DFT results

| Formula | Symmetry | System | Method | Result |
|---|---|---|---|---|
| Mg4SSeTe2 | Pm | at a pressure of 1.5 GPa | GW (G0W0@PBE) | calculated lowest direct bandgap 3.169 eV |
| L12 Pt3Zn | Pm-3m | - | PBE | elastic constant C44 97.80 GPa; Poisson's ratio from the Hill-averaged bulk and shear moduli 0.348; polycrystalline longitudinal elastic wave velocity vl 4.185 km s⁻¹; transverse acoustic velocity vT in polycrystalline form 2.021 km s⁻¹; elastic Debye temperature θD 272.9 K |